Computed values

- Cs4Na2Y2(O2)F10 (Fmmm): BSE on r2SCAN oxygen K-edge XANES linear dichroic signal 17.12 Mb, redshift of the first oxygen K-edge peak from the conduction band onset by the Bethe-Salpeter equation 5.0 eV